DFT results

Calculations on SiCl3 adsorbed on Si-terminated CoSi2(111) with optB88-vdW//rev-vdW-DF2 (remark: the same calculation in rev-vdW-DF2 missed its lab check) yield an energy of formation from HCl(g), SiH$_4$(g) and H$_2$(g) of -3.55 eV.

Calculations on Ir(CH3C(O)CC(CH3)O)(CO)2 adsorbed on Ir(111) precovered with 5.0 O per nm² (1.61 nm² cell) with r²SCAN+rVV10//rev-vdW-DF2 (remark: the same calculation in rev-vdW-DF2 missed its lab check on clean surfaces) yield a ΔE$_{form}$ (ref. Ir(s), CH$_4$(g), H$_2$O(g), H$_2$(g)) of 8.16 eV and a weakening of adsorption relative to the clean surface (positive if weaker) of 0.42 eV.

Calculations on CH2CNHCH2 adsorbed on Ni(111) with rev-vdW-DF2 (remark: this method missed its lab check) yield an energy of formation from CH$_4$(g), NH$_3$(g) and H$_2$(g) of 3.17 eV.

Calculations on interstitial F in a-InGaZnO$_4$ at a reduced density of 4.75 g/cm³ (at a site where it rests at charge -1 as a fluoride ion, with F bonded to Zn at 1.95 Å, In at 2.25 Å, Fermi level at the conduction band minimum, against ½F2) with HSE (remark: a learned potential made the glass; not checked against measurements; one site in one model) yield an E^f (q = -1) of -3.04 eV.

With optB88-vdW//rev-vdW-DF2, we obtain for SiHBr adsorbed on Si-terminated C49-TiSi2(021) (axes a < c < b) (remark: the same calculation in rev-vdW-DF2 missed its lab check; some starts fell apart, so it may be short-lived) an energy of formation from SiH$_4$(g), HBr(g) and H$_2$(g) of -1.49 eV.

With HSE, we obtain for amorphous indium gallium zinc oxide (In:Ga:Zn = 1:2:1 in atomic ratio) with interstitial fluorine (mean over 3 sites with 1 In + 1 Ga + 1 Zn around the defect's anion, Fermi level at the conduction band minimum, against ½F2) (remark: a learned potential made the glass; not checked against measurements) an E^f (q = -1) of -2.97 eV.

Calculations on Ru(10$\bar{1}$1) with adsorbed CH$_3$NC(CH$_2$)O with r²SCAN+rVV10//rev-vdW-DF2 (remark: the same calculation in rev-vdW-DF2 missed its lab check) yield a formation energy ΔE$_f$ with respect to gaseous CH$_4$, H$_2$O, NH$_3$ and H$_2$ of 2.10 eV.

With r²SCAN+rVV10//rev-vdW-DF2, we obtain for Co(0001) with adsorbed CH$_2$C(O)CHC(CH)O (remark: the same calculation in rev-vdW-DF2 missed its lab check; its magnetic state may differ from rev-vdW-DF2's) an energy of formation from CH$_4$(g), H$_2$O(g) and H$_2$(g) of 6.07 eV.

With optB88-vdW//rev-vdW-DF2, we obtain for W(110) with adsorbed CH$_3$N(C)CH$_3$ (remark: the same calculation in rev-vdW-DF2 missed its lab check) an energy of formation from CH$_4$(g), NH$_3$(g) and H$_2$(g) of 1.68 eV.

With HSE06 (relaxed in HSE06), we obtain for one N atom replacing one O atom in amorphous In-Ga-Zn oxide (In:Ga:Zn atomic ratio 1:1:2) (at an O site originally bonded to Zn at 1.97 Å, Zn at 2.07 Å, In at 2.13 Å, In at 2.29 Å, Fermi level at the conduction band minimum, against ½N2 and ½O2) (remark: a learned potential made the glass; not checked against measurements, and a related check on crystals missed; one site in one model) an E^f (q = +1) of 6.00 eV, an E^f (q = 0) of 4.87 eV and an E^f (q = -1) of 3.83 eV.

With RPBE//rev-vdW-DF2, we obtain for NH adsorbed on (110)-oriented, Al/Ni-terminated NiAl after prior adsorption of 10.7 O atoms per nm² (0.94 nm² cell) (remark: the same calculation in rev-vdW-DF2 missed its lab check on clean surfaces; the surface itself rearranges; the layer rearranges into a higher form than its reference, and a lower one may exist) an E$_f$ (vs. NH$_3$(g), H$_2$(g)) of 0.43 eV and a weakening of adsorption relative to the clean surface (positive if weaker) of 0.25 eV.

With HISS, we obtain for the N dopant at the O site of amorphous In-Zn-O with cation ratio In:Zn = 1:5 (mean over sites, Fermi level at the conduction band minimum, against ½N2 and ½O2) (remark: a learned potential made the glass; not checked against measurements, and a related check on crystals missed; a single hole may be bound too weakly) an E^f (q = 0) of 4.89 eV.